compound & symmetry & system & theory & remark & result \\
\hline
non-crystalline SiO$_{2}$ carrying 4.1 Si-CH$_{3}$ terminations per nm² of surface & - & reacted InMe3 (split into C2H6In (on O) and CH3 (on Si)), areal coverage of 0.69 per square nanometer & r2SCAN on r2SCAN+rVV10 geometries & one small patch, and a learned potential made the glass; other products may be lower & ΔE$_{vac}$ relative to the adsorbate-free surface -0.56 eV \\
amorphous InGaZnO$_{4}$ with a low mass density of 5.53 g cm⁻³ & - & O atom (bonded to 1 In, 1 Ga and 2 Zn; 2.68 Å from the defect) at interstitial H (charge -1; as a hydroxyl; nearest metals In at 2.5 Å, Ga at 2.6 Å, In at 2.8 Å, In at 2.8 Å and Zn at 2.9 Å) & r²SCAN & such values missed their lab check; a learned potential made the glass; it may ionize in a larger cell; metals trap two of the electrons, and in HSE06 such forms are almost never as stable as charge +1 & C_Q(¹⁷O) 2.13 MHz; quadrupole asymmetry parameter η 0.47 \\
HfSiO4 & I41/amd & B on Si's site, charge 0, spin 1/2, about Cs symmetry, nucleus: Si with 4 O at 1.62 to 1.63 Å, 3.2 Å from the atom with the most spin & r2SCAN on HSE06 geometries & the isotropic part lacks core polarization & A$_{iso}$(²⁹Si) 1.43 MHz; ²⁹Si anisotropic hyperfine parameter b (with A∥ = a + 2b) -0.33 MHz \\
FSO$_{3}$H⁺ → F⁺ + SO$_{2}$(OH) in the gas phase & - & parent molecule: fluorosulfonic acid & ωB97M-V//ωB97X-D3(BJ) & not checked against measurements & dissociation energy D_0 9.93 eV \\
single molybdenum adatom at an A-type step, with its square microfacet, on Ir(111) & - & - & transition-state theory on PBEsol with r2SCAN+rVV10's prefactor & the same calculation in r2SCAN+rVV10 missed its lab check on barriers; the prefactor is assumed, and may be tenfold off & interlayer mass-transport rate per path, exchange mechanism, downward, at 25 °C 19 s⁻¹; interlayer mass-transport rate per path, exchange mechanism, downward, at 100 °C 3500 s⁻¹; interlayer mass-transport rate per path, exchange mechanism, downward, at 250 °C 1.4e+06 s⁻¹; interlayer mass-transport rate per path, exchange mechanism, downward, at 400 °C 3.7e+07 s⁻¹ \\
freestanding (100)-oriented brookite (Pbca) TiO$_{2}$ film 6 cation layers thick & - & 1 adsorbed HF per face per 28 Å² surface unit cell, indices based on a 9.2 × 5.4 × 5.1 Å unit cell & r2SCAN+rVV10 & not checked against measurements; sensitive to the arrangement of H; the k-mesh can miss a band edge & average ionization potential of the two surfaces 8.24 eV; electron affinity E$_{vac}$ − E$_{C}$ (avg. of both sides) 5.49 eV; calculated band gap E$_{g}$ (counting any surface states) 2.75 eV \\
CH$_{2}$-bridged OSG (SiCOH) with CH$_{2}$ at 25% of the bridging sites (modeled as Si$_{32}$C$_{16}$O$_{48}$H$_{32}$) & - & one NO molecule, energetically preferred site in one glass model, centered 2.59 Å from the nearest atom of the unperturbed network, closest approach O–H at 2.57 Å, guest at rest & r2SCAN+rVV10 & the glass is a bond-switching model; the search can miss sites where the gas takes an electron or reacts; a lower site may be missing & highest harmonic eigenfrequency of the guest with the glass immobilised 1980 cm⁻¹; 2nd highest harmonic vibrational wavenumber of the guest in the rigid glass 100 cm⁻¹; 3rd highest harmonic frequency from the guest-only partial Hessian 100 cm⁻¹; 4th highest harmonic eigenfrequency of the guest with the glass immobilised 90 cm⁻¹; 5th highest harmonic eigenfrequency of the guest with the glass immobilised 50 cm⁻¹; 6th highest harmonic eigenfrequency of the guest with the glass immobilised 40 cm⁻¹ \\
an isolated pair of neutral Fe and Rb atoms & - & lowest electronic state found, positive if the Rb end is positive & scalar-relativistic r2SCAN & - & permanent dipole moment (PDM) at R = 2 Å 5.77 D; permanent dipole moment (PDM) at R = 2.2 Å 6.06 D; permanent dipole moment (PDM) at R = 2.4 Å 6.30 D; permanent dipole moment (PDM) at R = 2.6 Å 6.59 D \\